crystal  symmetry  theory  electronic DOS in a window of about ±0.2 eV centered on the Fermi energy [states/eV per atom]
FeNb2  I4/mcm  DFT (LDA)  1.087